| compound | symmetry | system | theory | remark | result |
|---|---|---|---|---|---|
| amorphous multicomponent oxide with In, Ga and Zn cations in a mole ratio of 1:3:6 | - | Zn atom (bonded to 4 O at 1.92 to 2.05 Å) (the higher in coupling of 2 such), defect-free, melt-quenched sample 7 | r2SCAN with semicore states | such values missed their lab check; a learned potential made the glass | C_Q(⁶⁷Zn) 29.2 MHz |
| bare Ru(0001) | - | band of the umbrella of CH3 bonded to C (one mode per cell) at the reacting site before the step Et* → CH2=CH2* + H* (earlier: Et is adsorbed alone), 1.0 nm² cell | rev-vdW-DF2 | such values missed their lab check in r2SCAN+rVV10 | harmonic frequency ω 1343 1/cm |
| polar orthorhombic (Pca21) ZrO2 with Al on 12.5% of the cation sites and compensating vacancies on 3.12% of the O sites, with the dopants filling adjacent cation planes in turn, normal to the polar phase's b axis | - | stress-free, Zr28Al4O62 cell | HSE06 on r2SCAN+rVV10 geometries | not checked against measurements; the polar phase is strongly distorted | theoretical bandgap energy (counting any defect levels) 5.27 eV |
| α-quartz SiO2 | P3221 | S on O's site next to interstitial H, net spin 1 μB at charge +2 and 0 μB at charge +1, in a metastable form at charge +1 | r2SCAN | the same atoms are lower as another defect; the pair isn't bound at some charges; one charge would lose its carrier to a band; such values missed their lab check | ħω_eff, charge state q = +2, along the +2/+1 configuration coordinate 27 meV; E_rel (q = +1, from the q = +2 geometry) 1.05 eV; Huang–Rhys factor for lattice relaxation after the charge-state change +2 → +1, evaluated in charge state +1 27; ħω_eff, charge state q = +1, along the +2/+1 configuration coordinate 30 meV; luminescence band width at 0 K for capture of an electron by the defect with charge +2 0.60 eV |
| polar Pca2₁ phase of ZrO₂ with 12.5 cat.% Ce | - | epitaxial constraint: polar phase (111), biaxial strain 0%, orientation of lowest energy for this phase, 1 SQS, Zr₂₈Ce₄O₆₄ | r2SCAN+rVV10 | - | mean Bader net atomic charge on cerium 2.41 e; mean Bader net atomic charge on zirconium 2.69 e; mean Bader net atomic charge on oxygen -1.33 e |
| germanium | - | substitutional Cu, at the measured lattice, charge 0, spin 1/2, about Cs symmetry, nucleus: Cu with 4 Ge at 2.30 to 2.38 Å, part of the defect and with the most spin | PBEsol on HSE06 geometries | transition-metal guests' couplings missed their lab check; probably depends on the cell's size; sensitive to the k-mesh; rough, as it's sensitive to the k-mesh; the orbital term is left out, and may be large | anisotropic part (A∥ − A_iso)/2 of the ⁶³Cu hyperfine interaction 26.6 MHz |
| isolated slab with 6 metal-atom layers built from bulk P21/c Hf₀.₅Zr₀.₅O₂ in the (1̄11) orientation | - | alternating Hf and Zr layers, bare, 1 Mg and 1 V_O per 44 Å² cell with Mg substituted for Hf, dopants in the second cation layer | r2SCAN+rVV10 | not checked against measurements; includes a move of the O vacancy to the surface; the k-mesh can miss a band edge | ionization energy (IE) on the side nearer the dopant atoms 6.11 eV; E_vac − E_VBM at the far surface 6.83 eV; electron affinity of the surface near the dopants 2.22 eV; electron affinity (E_vac − E_C), far face 2.94 eV; theoretical bandgap energy (counting any surface states) 3.89 eV |
| acetic acid adsorbed on bare ZrN(100) | - | coverage 0.73 per nm², reacted: split into C2H3O2 (on Zr) and H (on Zr), 1 O-H bond opened | rev-vdW-DF2 | the same calculation in r2SCAN+rVV10 missed its lab check; other products may be lower | energy change on reactive adsorption of the gas-phase molecule (negative if exothermic) -3.00 eV |
| splitting of surface-bound SiH₃N(CH₃)₂ into adsorbed SiH₂N(CH₃)₂ and one hydrogen adatom on the silicon-terminated (112) face of tetragonal WSi₂ precovered with 18.5 tungsten atoms per square nanometer | - | 1.24 nm² surface supercell | rev-vdW-DF2 | this method missed its lab check on clean surfaces' barriers; a pose with a barely broken bond is lower; an adsorbed state may be short-lived; it may split as it lands; the saddle has no imaginary mode on a rigid slab; the layer is metastable | activation barrier relative to the adsorbed reactant 0.16 eV |
| a-In-Ga-O (cation ratio In:Ga = 3:1) | - | Ga atom (bonded to 4 O; 3.98 Å from the defect) at an O vacancy holding one H (charge +1; as H on metal; the missing O was bonded to 4 In; nearest metals In at 2.0 Å, In at 2.2 Å, In at 2.4 Å, In at 2.6 Å and In at 3.3 Å) | LAK on r2SCAN geometries | such values missed their lab check; a learned potential made the glass; the sign means little, as η is near 1 | quadrupole interaction constant C_Q of the ⁷¹Ga nucleus -11.8 MHz |
| HfZrO4 | Pc | Ta on Hf's site, polar orthorhombic phase, Hf and Zr in alternate (001) planes, charge -1, spin 1, about C1 symmetry, nucleus: Hf with 7 O at 2.05 to 2.22 Å, 3.48 Å from the atom with the most spin | HSE06 | - | local spin population from Voronoi analysis 0.010 electrons; local s-channel spin population (PAW-sphere projection) 0.001 electrons; N_d↑ − N_d↓ in the atom's PAW sphere 0.009 electrons |
| aluminium nitride | - | Hf dopant on an Al site adjacent to a C dopant on a N site, -1 charge state, S = 1/2, symmetry close to Cs | HSE06 | - | net spin magnetization summed over all Al sites 0.40 electrons; net spin magnetization summed over all C sites 0.02 electrons; net spin magnetization summed over all Hf sites 0.28 electrons; net spin magnetization summed over all N sites 0.30 electrons |
| Ta-doped anatase TiO₂ (4 Ta on Ti sites and 1 Ti vacancy per 12 formula units) | - | relaxed to zero stress, lowest-energy configuration sampled, SG P1, axes as in ideal anatase, a ≤ b | LDA | the same calculation in r2SCAN+rVV10 missed its lab check | soft-mode fraction of the ionic dielectric constant along c 0.12 |
| interstitial oxygen near the interface between amorphous Al₂O₃ and the underlying amorphous InGaZn₄O₇ | - | 0.7 Å into the amorphous Al2O3 from interface 1, bonded to 1 Al + 3 Zn at charge +1, bonded to 1 Al + 1 Ga + 1 Zn at charge -2 | r2SCAN | one site in one model; shallow levels aren't counted; the defect moves or rebonds away from this site; its depth differs with its charge | energetically favored charge state with the Fermi level at the top of the valence band of amorphous InGaZn₄O₇ 1 e; q(E_F = E_CBM), a-InGaZn₄O₇ -2 e |
| β-Si₃N₄(0001) surface with 6.0 NH₂ and 6.0 NH groups per nm² | - | surface N atom (bonded to H and Si, and to Si of the adsorbate; accepting an H bond from N, donating an H bond to N; level with the adsorbate-free surface's top heavy atom) beside the adsorbed product of the step N-SiH2(NHtBu)* + NH2 → N-SiH(NH2)(NHtBu)* + H (earlier: SiH2(NHtBu)2 binds at N-H and loses NHtBu as tBuNH2), coverage = 0.67/nm2 | r2SCAN ΔSCF on r2SCAN+rVV10 geometries | its lab check passed, but had no case like this; the product may have lower forms | N 1s core ionization energy (relative to the vacuum level of the surface with no adsorbate, calibrated using one experimental peak) 401.19 eV; N 1s binding energy shift relative to the substrate peak 0.77 eV; initial-state contribution to the N 1s core-level shift relative to the substrate peak 0.31 eV; N 1s core-level shift from the substrate line (final-state part only) 0.46 eV |
| reaction Ni(CH2CHCH2)(Cp)* → Ni(cyclo[CCHCHCHCH])(CH2CHCH2)* + H* on Ni-terminated δ-Ni2Si(100) (axes b < a < c) precovered with 2.9 N(CH3)2 per nm² | - | 1.05 nm² surface supercell | r2SCAN+rVV10//rev-vdW-DF2 | the same calculation in rev-vdW-DF2 missed its lab check on clean surfaces' barriers; the layer rearranges into a higher form than its reference, and a lower one may exist | transition-state energy relative to the gas-phase reactant -0.72 eV |
| bare Ni(111) | - | C atom (in C2H5; bonded to 2 H and C, and to 3 Ni of the surface) of the adsorbed product of the step ZnEt2 → ZnEt* + Et*, coverage 1.20 per nm² | r2SCAN ΔSCF on r2SCAN+rVV10 geometries | its lab check passed, but had no case like this; the product may have lower forms | BE(C 1s) relative to the Fermi edge with single-line experimental calibration 284.02 eV |
| 4H-SiC | P63mc | As on Si's site next to Si on C's site, 4H polytype, charge 0, spin 1/2, on the hexagonal site of C and the quasi-cubic site of Si, about Cs symmetry, nucleus: Si with 3 Si at 2.16 to 2.18 Å and 1 As at 2.21 Å, part of the defect, 2.21 Å from the atom with the most spin | HSE06 | this charge is never the stable one; rough, as it's sensitive to the k-mesh; the isotropic part lacks core polarization | ²⁹Si principal hyperfine coupling constant (smallest in magnitude) -22.0 MHz; ²⁹Si hyperfine parameter A_2 (principal values ordered by magnitude) -24.1 MHz; largest-magnitude principal component of A(²⁹Si) -26.8 MHz |
| hydroxylated wurtzite ZnO(10-10), with 3.0 terminal OH, 3.0 bridging OH and 3.0 H2O per nm² | - | surface O atom (bonded to H and Zn, and to In of the adsorbate; accepting an H bond from O; 0.1 Å above the adsorbate-free surface's top heavy atom) beside the adsorbed product of the step O-H* + InMe3 → O-InMe2* + CH4, coverage 0.75 per nm² | r2SCAN+rVV10 | the product may have lower forms | length of the O–H bond 0.97 Å; length of the O–Zn bond 1.96 Å; O–In bond length to the adsorbate 2.24 Å; length of the hydrogen bond accepted from oxygen, measured between H and the acceptor 1.87 Å |
| BiSbTe₃ | P2/m, no. 10 | Gd dopant on a Bi site, ordered alloy | HSE06 | this method missed its lab check | only thermodynamically stable charge state 0.00 e |
| MoSi₂N₄ homobilayer, layers parallel, sliding from AbBcBbA BcCaCcB into AbBcBbA CaAbAaC stacking | - | at 8 GPa vertical pressure, sites listed from the bottom up, capitals for anions | optB86b-vdW | not checked against measurements | in-plane lattice constant held at the single-layer value 2.903 Å; change in the electrostatic potential discontinuity, top-side minus bottom-side vacuum -718.6 mV; magnitude of ΔP_2D/2 on switching (out-of-plane dipole per unit area) 3.181 pC/m; ideal interlayer shear strength 1561 MPa; single-layer 2D elastic constant C11 539.1 N/m; single-layer 2D elastic constant C12 155.6 N/m |
| Ta at the Σ5 (310)[001] symmetric tilt grain boundary in bcc W | - | one solute atom per 0.79 nm² | PBEsol | only its sign in r2SCAN was checked against measurements | Δ(2γ_int) per solute atom in the Rice-Wang model, solute at its most stable site on either fracture surface (negative = embrittling) -0.23 eV |
| aqueous [WO2(C3H3O4)2(OH)]⁻ | - | distorted octahedral, singlet, ligand bound by 3 carboxyl O, protonated at carboxyl O ×2; ligand, in any protonation state: malonate | ωB97M-V/SMD//B3LYP-D4 with no outer waters | - | orbital energy of the HOMO -10.496 eV; LUMO level (possibly a diffuse orbital) 0.606 eV; solvation free energy (continuum model) -289.2 kJ mol⁻¹; μ about the COM 10.07 D |
| monoclinic hafnium(IV) oxide | P2₁/c, no. 14 | W dopant on a Hf site adjacent to a Sn dopant on a Hf site, charge 0, spin 1, about C1 symmetry, nucleus: O with 1 W at 2.02 Å and 2 Hf at 2.06 to 2.15 Å, 2.02 Å from the atom with the most spin | r2SCAN on HSE06 geometries | - | ¹⁷O quadrupolar coupling constant C_Q -2.18 MHz; local spin population from Voronoi analysis 0.058 electrons |